Computed values

AlGa4AsSb4 (space group Cm) was studied in N12, where its volume per atom equals 27 Å³/atom.
Within HISS+SOC, a neutral Si vacancy in CuInSiSe4 (space group I-4) (35-atom cell) is found to have a calculated widest DOS gap near the Fermi level E_F of 2.216 eV and a calculated HOMO-LUMO energy gap ΔE_HL of 2.216 eV.
An Al_{As} center (site 2 of 2) in La6GeAs3S2 (space group P-1) (1 in 9) was studied in DFT (PBEsol), where its substitutional energy equals 3.7 eV.
Within r2SCAN meta-GGA, a (010) slab of Sn2Ni3CuSb (space group Cm) (6.0 Å film) is found to have a surface energy per unit area of 1.3 J/m².